Computed values

- Ca$_3$Mg$_3$Ge$_2$O$_2$ (Fmm2): DFT (r2SCAN) formation energy -1.44 eV per atom
- hafnium vanadium indium carbide (HfVInC) (P-3m1), on the lattice of TiVInC: DFT (LDA) D(E) averaged from about 0.2 eV below to about 0.2 eV above E$_F$ 0.575 states/eV per atom
- Rb2CdThSe4 (P2/m): r²SCAN+D3(BJ)+SOC computed E$_g$ (direct) 2.259 eV
- YGa2Ge2 (I4/mmm): BEEF-vdW (remark: doubtful: it includes the strain energy of another functional's geometry) formation energy -0.18 eV per atom